Q: What does r²SCAN give for Cu₁₅AgGa₄ (P4/mmm, #123)?
A: The ΔHf is -0.1 eV/atom.

Task: estimate the r2SCAN+rVV10 result for Sr₃CuAg₂ (Cmcm, #63).
Answer: ΔHf -0.2 eV/atom

Q: What does r2SCAN+rVV10 give for Er₇Ni₂Te₂ (Imm2, #44)?
A: The ΔHf is -0.8 eV/atom.

Q: What does PBE0 give for SrCuHf₇O₁₆ (P1, #1)?
A: The ΔHf is -3.3 eV/atom.

Task: estimate the r²SCAN result for Y₅W₂O₁₂ (C2/m, #12).
Answer: ΔHf -3.4 eV/atom

Q: What does vdW-DF3-opt2 give for Mg₄TeSe₂S (P4̄m2, #115)?
A: The ΔHf is -1.2 eV/atom.

Task: estimate the r²SCAN result for TlNi₂Se₂ (I4/mmm, #139).
Answer: ΔHf -0.3 eV/atom

Task: estimate the r²SCAN result for LiAu3Ga (P21/m).
Answer: ΔHf -0.3 eV/atom

Task: estimate the r²SCAN result for Pt64B (Fm-3m) (no spin).
Answer: ΔHf 0.0 eV/atom

Q: What does r²SCAN give for Sr₃CaRu₂O₉ (P2₁/c, #14)?
A: The ΔHf is -2.4 eV/atom.

Q: What does r2SCAN+rVV10 give for Ag₂ZnGeTe₃S (Cm, #8)?
A: The ΔHf is -0.2 eV/atom.

Task: estimate the r2SCAN+rVV10 result for Pd₅Te₇ (C2/m, #12).
Answer: ΔHf -0.3 eV/atom

Q: What does r²SCAN give for fluorite-type CoSi2 (Fm-3m) (no spin)?
A: The ΔHf is -0.4 eV/atom.
In the lab, CoSi2 (Fm-3m) shows a formation enthalpy of -24.6 kcal/mol (298 K).

Task: estimate the r2SCAN+rVV10 result for TlPb₃Se₄ (Cmmm, #65).
Answer: ΔHf -0.6 eV/atom

Task: estimate the r²SCAN result for VP₂ (C2/m, #12).
Answer: ΔHf -0.7 eV/atom

Task: estimate the rev-vdW-DF2 result for BiSbTeSe2 (R3m).
Answer: ΔHf -0.3 eV/atom

Q: What does r²SCAN give for Ba₆ZnHf(BO₃)₆ (R3̄, #148)?
A: The ΔHf is -3.0 eV/atom.

Task: estimate the r²SCAN result for CsAg₃S₂ (C2/m, #12).
Answer: ΔHf -0.5 eV/atom

Q: What does r²SCAN give for Mg₃WN₄ (Pmn2₁, #31)?
A: The ΔHf is -1.1 eV/atom.

Task: estimate the r²SCAN result for La₂Zr₃Ge₄ (P2₁/c, #14).
Answer: ΔHf -0.9 eV/atom

Q: What does r2SCAN+U give for Li6Mn15O32 (P-1)?
A: The ΔHf is -1.9 eV/atom.

Task: estimate the r²SCAN result for Dy₃Cd₅ (Cmmm, #65).
Answer: ΔHf -0.3 eV/atom

Task: estimate the r²SCAN result for Cu₃NbO₄ (I4̄2m, #121).
Answer: ΔHf -1.3 eV/atom

Task: estimate the r²SCAN result for CdGa₄P₄S (R3m, #160).
Answer: ΔHf -0.6 eV/atom

Task: estimate the r²SCAN result for CdZn₄O₅ (I4̄m2, #119).
Answer: ΔHf -1.5 eV/atom

Task: estimate the r²SCAN result for Bi₇FeGa₁₆S₃₂ (I4, #79).
Answer: ΔHf -0.7 eV/atom

Task: estimate the B3LYP result for Cu8SnSi3S12 (P1).
Answer: ΔHf -0.5 eV/atom

Task: estimate the r2SCAN+rVV10 result for PdAu (R-3m).
Answer: ΔHf -0.1 eV/atom

Task: estimate the r²SCAN result for TmNiSi₂ (Cmcm, #63).
Answer: ΔHf -0.9 eV/atom

Task: estimate the r2SCAN0 result for Ba₂₄MnSi₇O₄₀ (I4̄m2, #119).
Answer: ΔHf -3.1 eV/atom

Task: estimate the r2SCAN+U result for weberite-type Ag2NiCrF7 (Imma).
Answer: ΔHf -2.2 eV/atom

Task: estimate the r²SCAN result for Ba₄Nb₂O₉ (P321, #150).
Answer: ΔHf -3.2 eV/atom